Task: estimate the r2SCAN on r2SCAN+rVV10 geometries result for intact adsorbed (3-aminopropyl)triethoxysilane on ZrO2(-111) (monoclinic, hydroxylated, bridging OH at 4.5 nm⁻²) (coverage = 0.75/nm2) (remark: a bond of the surface opens).
Answer: vacuum level with the adsorbate relative to that of the adsorbate-free surface -0.90 eV

Q: What does r2SCAN on r2SCAN+rVV10 geometries give for reacted SiMe3(NMe2) (split into C4H12NSi (on C) and CH3 (on C)) on unpassivated diamond (100) 2×1 with symmetric dimers (coverage = 0.99/nm2) (remark: other products may be lower)?
A: The vacuum level with the adsorbate relative to that of the adsorbate-free surface is -1.30 eV.

Q: What does HSE06 give for a Ge(Ga)-C(O) pair in β-Ga2O3 (charge 0, spin 1/2, on the Ga site with 4 O at a mean 1.84 Å and the O site with 3 Ga at a mean 1.87 Å, about C1 symmetry, nucleus: O with 1 Ge at 1.79 Å and 2 Ga at 1.98 to 2.03 Å, 2.97 Å from the atom with the most spin)?
A: The a_iso(¹⁷O) is -8.06 MHz, the anisotropic ¹⁷O hyperfine coupling constant b (A∥ = a + 2b) is -3.30 MHz, the Voronoi spin population of the atom is 0.018 electrons, the l = 0 projected spin population in the atom's PAW sphere is 0.001 electrons and the site-projected net spin of p character (PAW sphere) is 0.014 electrons.

Q: What does r²SCAN give for Mg segregant at the N-terminated Mo(110)/WC-type TaN(0001) coincidence interface (on the most open Mo position, 1 solute per 1.05 nm², 15:14 surface-cell ratio, 0.4° in-plane rotation, TaN under 1.4% and -0.7% strain) (remark: not checked against measurements; an idealized interface, with no sites tried inside the TaN)?
A: The segregation energy relative to a substitutional site in bulk Mo (negative = favorable segregation) is -0.02 eV.

Task: estimate the PBEsol on r2SCAN geometries result for one impact of a neutral 50 eV Ar atom on bare amorphous Al2O3 (incident along the normal, aimed at a point 0.1 Å from the highest Al atom, on a line that passes 0.10 Å from Al 0.5 Å below the top and 1.69 Å from O at the top, slab at 0 K) (remark: not checked against measurements; one trajectory, not a mean; a learned potential made the glass; too near zero to tell its sign).
Answer: net energy change of the relaxed slab plus any departed species at rest, relative to the pristine slab and the free projectile 0.11 eV

Q: What does DD-r2SCAN give for Au on Si's site in zinc-blende SiGe (F-43m) (an ordered alloy, in its lowest form at each charge) (remark: the spin is unsure; not checked against measurements)?
A: The relaxation volume of the defect with charge 0 is 5.1 Å3, the biaxial strain coefficient of the defect formation energy ((001) plane, tensile positive), lowest value over all orientations, charge state 0 is -149 meV/%, the maximum dE_f/dε over defect orientations for biaxial tensile strain in the (001) plane, charge state 0 is 21 meV/%, the strain sensitivity of the defect formation energy under [110] uniaxial tensile stress, signed minimum over orientations (q = 0) is -116 meV/% and the highest slope of formation energy vs. tensile strain among defect orientations, uniaxial stress along [110], charge 0 is 10 meV/%.

Task: estimate the RPBE ΔSCF on r2SCAN+rVV10 geometries result for a B atom (in BH2; bonded to 2 H, and to 3 Cu of the surface) of the adsorbed product of the step BH3 → BH2* + H* on clean Cu(111) (coverage = 1.14/nm2) (remark: its lab check passed, but had no case like this; the product may have lower forms).
Answer: B 1s core-level binding energy (CLBE, Fermi-level reference, aligned to one measured peak) 188.33 eV

Q: What does non-spin-polarized r2SCAN+rVV10//rev-vdW-DF2 in VASP give for the reaction Hf(NH3)CpCl2* → Hf(NH3)CpCl* + Cl* on HfN(100) (remark: the same calculation in rev-vdW-DF2 missed its lab check; these minima needn't be the lowest)?
A: The intrinsic forward barrier from the minimum immediately before the transition state is 0.251 eV and the reverse activation barrier from the local minimum immediately after the transition state is 0.484 eV.

Q: What does B2GP-PLYP-D3(BJ)//ωB97X-D3(BJ) give for the gas-phase dissociative electron attachment e⁻ + LaEt2(OH) → LaEt(OH)⁻ + C2H5 (remark: not checked against measurements)?
A: The thermochemical onset at 0 K is 1.92 eV.

Q: What does r²SCAN give for a Ga atom (bonded to 5 O; to 4 O without the defect; 2.54 Å from the defect) at interstitial H (charge -1; as a hydroxyl; nearest metals Ga at 2.3 Å, Ga at 2.5 Å, Ga at 2.6 Å, Ga at 2.7 Å and Ga at 2.9 Å) in amorphous In-Ga mixed oxide with a molar In-to-Ga ratio of 1:5 (remark: not checked against measurements; a learned potential made the glass; metals trap two of the electrons, and in HSE06 such forms are almost never as stable as charge +1; includes a lasting rearrangement of the glass; without the cell's charged background, about 0.2 eV higher per unit of positive charge; with the core hole its sign may differ)?
A: The initial-state ΔBE(Ga 1s) vs. the Ga mean in the defect-free film is -0.27 eV and the initial-state ΔBE(Ga 1s) vs. the same atom without the defect is -0.12 eV.

Q: What does r²SCAN give for B on Si's site next to interstitial Fe in diamond cubic Si (Fd-3m) (charge +1, Cs but nearly C3v symmetry, local vibrational mode: the 2nd highest of 2)?
A: The mode kinetic energy fraction on the defect B is 0.69, the kinetic energy fraction of the mode localized on a Si neighbor at 2.12 Å from the defect B is 0.15, the squared amplitude of the normalised mass-weighted eigenvector on a Si atom 2.15 Å from the defect B, larger of 2 such values is 0.04, the squared amplitude of the normalised mass-weighted eigenvector on a Si atom 2.15 Å from the defect B, smaller of 2 such values is 0.04 and the angle between ⟨111⟩ and the displacement of the defect B atom is 25 °.

Q: What does LAK on r2SCAN geometries give for an O atom (bonded to 1 In and 3 Zn; 2.75 Å from the defect) at interstitial H (charge -1; as a hydroxyl; nearest metals In at 2.5 Å, Zn at 2.5 Å, In at 2.6 Å, In at 2.7 Å and In at 3.0 Å) in amorphous In-Zn oxide (In:Zn = 2:1) (remark: such values missed their lab check; a learned potential made the glass; it may ionize in a larger cell; metals trap two of the electrons, and in HSE06 such forms are almost never as stable as charge +1)?
A: The ¹⁷O C_Q is 2.56 MHz.

Task: estimate the B3LYP-D4/C-PCM result for the aqueous cleavage of the Ge-H bond of Ge(GeH3)3-H (a cluster model of germanium) by acid hydrolysis with H3O⁺ (3 further explicit waters, etchant at 1 mol/L, direct path with no adduct) (remark: this method missed its lab check; ωB97M-V's barriers for Ge and SiGe are far above those from measured etch rates).
Answer: Gibbs energy change at 25 °C on going from the structure at the foot of the ωB97M-V barrier to the one at its top 140.4 kJ mol⁻¹

Task: estimate the r²SCAN result for an O atom (bonded to 1 In, 2 Ga and 1 Zn; 2.94 Å from the defect) at an O vacancy (charge 0; the missing O was bonded to 1 In and 2 Ga; nearest metals Ga at 1.5 Å, Ga at 1.6 Å, In at 2.3 Å, Zn at 2.9 Å and Zn at 2.9 Å) in amorphous In-Ga-Zn-O (In:Ga:Zn = 1:2:1) (remark: such values missed their lab check; a learned potential made the glass).
Answer: ¹⁷O C_Q 3.25 MHz and quadrupolar asymmetry 0.54

Task: estimate the r2SCAN ΔSCF on r2SCAN+rVV10 geometries result for a surface Ti atom (bonded to 9 Ti, and to N of the adsorbate; level with the adsorbate-free surface's top heavy atom; one of 2 alike) beside the adsorbed product of the step NH3 → NH2* + H* (NH3 dissociates at a bond to H) on clean Ti(0001) (coverage = 0.84/nm2) (remark: its lab check passed, but had no case like this; the product may have lower forms).
Answer: Ti 2p3/2 core-level binding energy (CLBE, Fermi-level reference, aligned to one measured peak) 453.76 eV, Ti 2p3/2 binding energy shift relative to the substrate peak 0.03 eV, initial-state contribution to the Ti 2p3/2 core-level shift relative to the substrate peak 0.21 eV and final-state contribution to the Ti 2p3/2 core-level shift relative to the substrate peak -0.18 eV

Q: What does PBEsol give for the band of the antisymmetric Si-O stretch of O bonded to two Si (one mode per cell) at the reacting site before the step O-SiH3* + H2O → O-SiH2(OH)* + H2 (earlier: SiH3(NiPr2) binds at O-H and loses NiPr2 as HNiPr2) on α-cristobalite SiO2(101) surface with 4.9 single silanol groups per nm² (simulation cell of 1.6 nm²)?
A: The ⟨d⟩ of the stretching bonds is 1.625 angstrom.

Q: What does HSE06 give for Ge on Hf's site near the interface of amorphous HfO2 on amorphous SiO2 (0.1 Å into the amorphous HfO2 from interface 2, at a site bonded to 7 O, Fermi level at the VBM of amorphous HfO2, against Ge and hcp Hf) (remark: one site in one model; a hybrid's energy for a metal is a doubtful reference; not checked against measurements)?
A: The formation energy, charge state 0 is 6.45 eV and the formation energy, charge state -1 is 10.06 eV.

Q: What does r2SCAN ΔSCF on r2SCAN+rVV10 geometries give for a Cl atom (bonded to Zr; one of 2 alike) of intact adsorbed ZrCl4 on β-Si3N4(10-10) (4.5 NH2/nm², 4.5 NH/nm²) (coverage = 0.76/nm2) (remark: its lab check passed, but had no case like this)?
A: The E_B(Cl 2p3/2) (adsorbate-free surface E_vac = 0, calibrated to one experimental line) is 202.24 eV.

Q: What does LAK on r2SCAN geometries give for an O atom (bonded to 2 In and 2 Zn; 3.41 Å from the defect) at interstitial H (charge +1; as a hydroxyl; nearest metals Zn at 2.4 Å, Ga at 2.5 Å, In at 2.7 Å, In at 2.7 Å and In at 3.0 Å) in amorphous In-Ga-Zn-O (In:Ga:Zn = 5:1:6) (remark: such values missed their lab check; a learned potential made the glass; includes a lasting rearrangement of the glass; the sign means little, as η is near 1)?
A: The ¹⁷O C_Q is 0.78 MHz.

Task: estimate the r²SCAN result for a Ga atom (bonded to 4 O; 3.99 Å from the defect) at interstitial H (charge +1; as a hydroxyl; nearest metals Zn at 2.3 Å, Zn at 2.4 Å, Ga at 2.4 Å, Ga at 2.5 Å and In at 3.0 Å) in amorphous In-Ga-Zn-O (In:Ga:Zn = 2:3:1) (remark: such values missed their lab check; a learned potential made the glass).
Answer: ⁷¹Ga C_Q -11.9 MHz and quadrupolar asymmetry 0.69

Task: estimate the PBEsol result for Si randomly substituted for Al in NiAl (Pm-3m, no. 221) (Al-site fraction 12%, overall site fraction 6.1/100).
Answer: density of states at the Fermi level 0.37 states/(eV atom)

Task: estimate the rev-vdW-DF2 result for decomposition of adsorbed RhCl(CO) to adsorbed RhCl and adsorbed CO on Rh(211) with 15.0 preadsorbed O atoms per nm² (A = 1.07 nm²) (remark: this method missed its lab check on clean surfaces' barriers; the search may have missed a lower arrangement of the layer; it binds differently on the clean surface).
Answer: change in transition-state energy from the clean surface, with both energies relative to the gas 3.74 eV

Q: What does HSE06 give for a Si dangling bond (backed by one Ge, one O and one Si) with P in place of the Si near the interface of HfO2/SiO2 on Si0.5Ge0.5(001) strained to Si (0.4 Å into the Si0.5Ge0.5 from interface 4, lower (001) face of Si0.5Ge0.5 against SiO2) (remark: one site in one model; shallow levels aren't counted)?
A: The charge state stable throughout the band gap of Si0.5Ge0.5 is 0.00 e.

Task: estimate the PBEsol result for Mn diffusion along the [1-210] symmetric tilt boundary with a (10-12) boundary plane in hcp Ru (remark: the same calculation in r2SCAN missed its lab check).
Answer: segregation energy relative to the most stable site in bulk Ru (negative = favourable) -0.53 eV

Q: What does optB88-vdW on rev-vdW-DF2 geometries give for an ordered monolayer of the phosphonic acid C6H7O3P (R-PO(OH)2 → RPO3H* + H*, R = phenyl, H* on a surface anion) on unfunctionalized GaN(10-10) (coverage 2.43 molecules nm⁻², 2 per surface cell) (remark: this kind of calculation missed its lab check; such changes were mostly too negative; protons moved, so the layer isn't quite the equation's product)?
A: The vacuum level shift ΔE_vac on coating, excluding band bending is 0.47 eV.

Q: What does r²SCAN give for Cu substituted on the Si site at the CoSi2 (fluorite) Σ9 (221)[1-10] symmetric tilt boundary (boundary loaded with 0.79 solute atoms per nm²)?
A: The minimum Cu–Si separation is 2.24 angstrom, the minimum Cu–Co separation is 2.29 angstrom, the net Bader charge of the Cu solute atom is -0.18 e and the additional expansion perpendicular to the boundary plane vs. the clean boundary is -0.02 angstrom.

Q: What does PBEsol ΔSCF on r2SCAN+rVV10 geometries give for a C atom (bonded to O and 2 C) of intact adsorbed hexafluoroacetylacetone (enol) on clean (110)-oriented InP surface (coverage = 0.68/nm2) (remark: not checked against measurements)?
A: The relative C 1s binding energy (zero at C bonded to O and 2 C in Hhfac vapour, 1.23, 1.43 and 1.54 Å from the neighbouring heavy atoms) is -3.33 eV.

Task: estimate the HSE06 on r2SCAN+rVV10 geometries result for a bilayer of GaSe-type In2SeTe (Se-In-In-Te from the bottom) on GaSe-type In2SeTe (Te-In-In-Se from the bottom) in AbbA CbbC stacking (sites lettered from the bottom, anions in capitals) (remark: not checked against measurements).
Answer: valence band edge vs. the vacuum level above the top surface (at 0.12 of the way along Γ→K) -5.636 eV, layer-projected weight of the valence band maximum (VBM) on layer 1 from the bottom 50 %, layer-projected weight of the valence band maximum (VBM) on layer 2 from the bottom 50 %, conduction band minimum at Γ relative to the top vacuum level -4.150 eV, CBM weight on layer 1 from the bottom 50 % and CBM weight on layer 2 from the bottom 50 %

Task: estimate the r2SCAN-D4//ωB97X-D3(BJ) result for an intermediate of the gas-phase ligand exchange Ti(CH3)2Cp2 + AlH3 → TiH(CH3)2Cp + AlH2Cp (singlet state, old and new bonds both present) (remark: not checked against measurements).
Answer: H_rel (298 K, separated reactants as zero) -17.9 kJ mol⁻¹

Task: estimate the r²SCAN result for interstitial C next to interstitial O in 4H-SiC (P63mc) (net spin 0 μB at charge 0 and 1 μB at charge -1, in a metastable form at charge 0) (remark: such values missed their lab check).
Answer: FWHM at 0 K of the luminescence from electron capture by a centre of charge 0 0.45 eV and emission FWHM at 0 K for hole capture in charge state -1 0.44 eV

Task: estimate the harmonic transition-state theory on rev-vdW-DF2 result for the reaction Mo(CH2CHCH2)Cp(CO)2* → Mo(CH2CHCH2)Cp(CO)* + CO* on Mo(111) (remark: this method missed its lab check on barriers).
Answer: log10 of the forward rate constant in s⁻¹ at 200 °C 8.6, log10 of the forward rate constant in s⁻¹ at 300 °C 9.5, log10 of the forward rate constant in s⁻¹ at 400 °C 10.1 and log₁₀ of the surface reaction probability per collision from the gas phase at 300 °C 0.0

Task: estimate the RPBE-D3//r2SCAN+rVV10 result for C2H5SH adsorbed on the clean InAs(110) surface (undissociated, 0.64 molecules/nm²) (remark: the same calculation in r2SCAN+rVV10 missed its lab check).
Answer: E_slab+ads − E_slab − E_ads,free -0.81 eV